Calculated properties

crystal, space group, theory, wavelength at the reflectance minimum [nm], dip reflectivity R_dip [%]
trigonal C3HfNb2, "P-3m1, trigonal", DFT-r2SCAN, 520, 31
tetragonal BPd2Pt4Y2, "I4/mmm, tetragonal", DFT-r2SCAN, 700, 50
tetragonal As3Ca2Rh4Sc, "P-4m2, tetragonal", DFT-r2SCAN, 740, 43
tetragonal Fe4InIr2Si, "P-4m2, tetragonal", DFT-r2SCAN, 460, 47
Y2ScRu3, Cmmm, DFT-r2SCAN, 420, 35
orthorhombic Al3AuRu2, "Cmmm, orthorhombic", DFT-r2SCAN, 400, 39
tetragonal AuBa2GeIr, "P4/nmm, tetragonal", DFT-r2SCAN, 460, 26
tetragonal BaCa2CuMg, "P4/mmm, tetragonal", DFT-r2SCAN, 400, 40
rhombohedral AuPdPt2Sc4, "R-3m, rhombohedral", DFT-r2SCAN, 440, 18
tetragonal AuMg2Ni, "P4/mmm, tetragonal", DFT-r2SCAN, 540, 64
Hf4Ir3Cu, I4/mmm, DFT-r2SCAN, 410, 33
orthorhombic AlDy2, "Pnma, orthorhombic", DFT-r2SCAN, 440, 47
RuZn15, P-6m2, DFT-r2SCAN, 650, 56
cubic AgTe2, "Pa-3, cubic", r2SCAN+rVV10, 410, 28
trigonal Al2Au2YZn, "P-3m1, trigonal", DFT-r2SCAN, 480, 48
tetragonal In2MgZr, "I4/mmm, tetragonal", DFT-r2SCAN, 480, 49
Sr2Pt4GaGe3, P-4m2, DFT-r2SCAN, 670, 61
hexagonal AgPd5Y3, "P6_3/mcm, hexagonal", DFT-r2SCAN, 510, 36
CaRuPd2Ga4, R-3m, DFT-r2SCAN, 410, 38
orthorhombic ScY, "Pmma, orthorhombic", DFT-r2SCAN, 730, 50
Ti2IrZn, P4/mmm, DFT-r2SCAN, 400, 41
tetragonal NiPt2Zr, "P4/mmm, tetragonal", DFT-r2SCAN, 530, 57
LaPt2ZnGa, I-4m2, DFT-r2SCAN, 520, 36
tetragonal La2RuSrY, "P4/mmm, tetragonal", DFT-r2SCAN, 620, 46